ordered Ga0.25Al0.75P(110) surface in P-43m, cubic, Al2P2-terminated, with GaAlP2 beneath, from the bulk band edges by HSE06 -> valence band maximum below the vacuum level 6.07 eV
beta-barium fluorozirconate(201) surface, terminated by 4 F, with 2 F beneath, from the bulk band edges by HSE06 -> valence band maximum below the vacuum level 10.11 eV
wolframite InTaO4 in P2/c, (11-1) surface, ending in O over O and O, from the bulk band edges by HSE06 -> valence band maximum below the vacuum level 8.51 eV
AgCu2AsS4(110) surface in I-42m, tetragonal, S-terminated, with 2 Cu beneath, from the bulk band edges by r2SCAN -> valence band maximum below the vacuum level 5.84 eV
In2VO5 in Pna21, (100) surface, ending in O over In, O, O and InV, from the bulk band edges by r2SCAN+U -> valence band maximum below the vacuum level 5.46 eV
TiSn4O10(012) surface in P-1, triclinic, terminated by 5 O, with Ti2Sn3 beneath, from the bulk band edges by r2SCAN -> valence band maximum below the vacuum level 8.05 eV
Sr(NO3)2 in Pa-3, (100) surface, ending in 2 O over N, O, Sr, O, N and O, from the bulk band edges by r2SCAN -> valence band maximum below the vacuum level 8.64 eV
IrSbP(010) surface in P21/c, monoclinic, P-terminated, with Sb beneath, from the bulk band edges by r2SCAN -> valence band maximum below the vacuum level 5.48 eV
chalcopyrite zinc germanium diarsenide(101) surface, terminated by a half layer of As, with Zn, As and Ge beneath, from the bulk band edges by r2SCAN -> valence band maximum below the vacuum level 4.67 eV
Na3GaB4O9(120) surface in P21/m, monoclinic, O-terminated, with O, Na and B beneath, from the bulk band edges by r2SCAN -> valence band maximum below the vacuum level 6.98 eV
tetragonal inverse spinel magnesium orthostannate(110) surface, terminated by a half layer of Mg, with MgO2 beneath, from the bulk band edges by r2SCAN -> valence band maximum below the vacuum level 6.62 eV
CsDyCdTe3(011) surface in Cmcm, orthorhombic, Cd-terminated, with Te beneath, from the bulk band edges by HSE06 (remark: 4f levels left out) -> valence band maximum below the vacuum level 5.03 eV
ordered CdSnSb0.5P1.5(100) surface in C2, monoclinic, terminated by a half layer of P, with Cd beneath, from the bulk band edges by r2SCAN+rVV10 -> valence band maximum below the vacuum level 5.20 eV
C10H8N14Zn(001) surface in P-1, triclinic, H-terminated, with N beneath, from the bulk band edges by r2SCAN+rVV10 -> valence band maximum below the vacuum level 5.41 eV
Ag3RhF6(100) surface in C2/m, monoclinic, F-terminated, with Ag beneath, from the bulk band edges by r2SCAN -> valence band maximum below the vacuum level 6.29 eV
actinium(III) chloride (AcCl3) in P63/m, hexagonal, (11-20) surface plane, Cl-terminated, with Cl beneath, from the bulk band edges by r2SCAN+rVV10 -> valence band maximum below the vacuum level 8.15 eV